| Crystal | Symmetry | System | Method | Remark | Result |
|---|---|---|---|---|---|
| CaLi$_{2}$I$_{4}$ | Cmmm | - | r²SCAN+D3(BJ) | - | harmonic average of the effective mass of holes over crystal directions 0.750 mₑ |
| MgSr$_{2}$BN$_{3}$ | P4/mmm | - | PBEsol+SOC | - | harmonic average of the effective mass of holes over crystal directions 0.894 mₑ |
| Mo3S2SeTe3 | Cm | - | r²SCAN+D3(BJ) | - | harmonic average of the effective mass of holes over crystal directions 1.125 mₑ |
| HgGaAlS3Se | P1 | - | PBEsol | - | harmonic average of the effective mass of holes over crystal directions 0.388 mₑ; G$_{Hill}$ 22.16 GPa; isotropic Young's modulus in the Voigt–Reuss–Hill (VRH) scheme 56.16 GPa; VRH Poisson's ratio 0.267; aggregate compressional wave velocity V$_{P}$ 3.777 km/s |
| BaSbO$_{3}$ | C2/m | - | r2SCAN | doubtful | harmonic average of the effective mass of holes over crystal directions 0.659 mₑ |
| Tl$_{2}$AsPF$_{8}$ | C2 | - | LDA | doubtful | harmonic average of the effective mass of holes over crystal directions 5.028 mₑ |
| CdBe$_{4}$S$_{5}$ | I-4m2 | - | r2SCAN | doubtful | harmonic average of the effective mass of holes over crystal directions 0.664 mₑ |
| Tl$_{2}$CaSiSe$_{4}$ | I-42m | - | GLLB-SC | - | harmonic average of the effective mass of holes over crystal directions 0.734 mₑ |
| LuLaMgSiO$_{6}$ | R3 | - | r²SCAN+D3(BJ)-ATM | doubtful | harmonic average of the effective mass of holes over crystal directions 1.778 mₑ |
| PdRb$_{2}$Cl$_{3}$Br | Amm2 | - | LDA | doubtful | harmonic average of the effective mass of holes over crystal directions 2.881 mₑ |
| ZnFr$_{2}$F$_{4}$ | I4/mmm | - | PBEsol | doubtful | harmonic average of the effective mass of holes over crystal directions 4.184 mₑ |
| Zn$_{2}$HgCd$_{3}$Se$_{6}$ | P1 | - | PBEsol | - | harmonic average of the effective mass of holes over crystal directions 0.109 mₑ; G$_{Hill}$ 18.65 GPa; isotropic Young's modulus in the Voigt–Reuss–Hill (VRH) scheme 50.34 GPa; highest Γ-point phonon frequency of the simulation cell 212.4 cm⁻¹; Cd$_{2}$ZnSe$_{3}$–Hg$_{2}$ZnSe$_{3}$ mixing energy (Imm2 endmembers as reference) 0.914 meV/atom; VRH Poisson's ratio 0.349 |
| indium(III) arsenate | Cmcm | - | TASK | - | harmonic average of the effective mass of holes over crystal directions 1.711 mₑ |
| TiBa$_{6}$O$_{8}$ | Fm-3m | - | r2SCAN | doubtful | harmonic average of the effective mass of holes over crystal directions 1.071 mₑ |
| In$_{2}$Mg$_{2}$Ag$_{2}$TeSe$_{5}$ | P1 | - | HISS+SOC | doubtful | harmonic average of the effective mass of holes over crystal directions 0.381 mₑ |
| HgSrF$_{4}$ | P4/nmm | (2,2) superlattice | r2SCAN | doubtful: two programs disagree under PBEsol | harmonic average of the effective mass of holes over crystal directions 3.119 mₑ |
| Co$_{2}$AgBO$_{4}$ | I-42m | - | TASK | not the ground state | harmonic average of the effective mass of holes over crystal directions 2.780 mₑ; largest local spin magnetic moment μ$_{spin}$ 2.647 μ_B |
| Na2MgCdAs2 | P-4m2 | - | BEEF-vdW | doubtful: the gap is so narrow that the bands may be inverted | harmonic average of the effective mass of holes over crystal directions 0.102 mₑ |
| Al$_{2}$GaScO$_{6}$ | R3m | - | r²SCAN+D3(BJ) | - | harmonic average of the effective mass of holes over crystal directions 0.967 mₑ |
| KBaBi | F-43m | - | WC | doubtful | harmonic average of the effective mass of holes over crystal directions 1.018 mₑ |
| In$_{2}$ZnCu$_{2}$Se$_{5}$ | Cm | - | HSE06 | - | harmonic average of the effective mass of holes over crystal directions 0.294 mₑ |
| Mg$_{2}$Ge$_{3}$O$_{8}$ | C2/m | - | OFR2 | - | harmonic average of the effective mass of holes over crystal directions 2.625 mₑ |
| HgAsP | R3m | - | r²SCAN-L | - | harmonic average of the effective mass of holes over crystal directions 0.354 mₑ |
| CuLiS | F-43m | - | mBJ | - | harmonic average of the effective mass of holes over crystal directions 0.833 mₑ |